Simulation summary

Compound	Symmetry	Case	Theory	Remark	Distance from the K atom to its nearest neighbour, N (charge +4) [Å]	Displacement of the K atom from the lattice site (charge +4) [Å]	Distance from the K atom to its nearest neighbour, N (charge +3) [Å]	Displacement of the K atom from the lattice site (charge +3) [Å]	Distance from the K atom to its nearest neighbour, N (charge +1) [Å]	Displacement of the K atom from the lattice site (charge +1) [Å]
YAl3N4	Cm	K on Y's site, an ordered alloy	DFT (r2SCAN)	this charge state isn't settled	2.56	1.79	2.47	0.44	2.30	0.31